Simulation summary

LDA gives rhombohedral Hf5ZrN8 (R-3m) (remark: doubtful: it includes the strain energy of another functional's geometry) an alloy formation enthalpy from the Fd-3m parent compounds Hf3N4 and Zr3N4 of 4.107 meV per atom.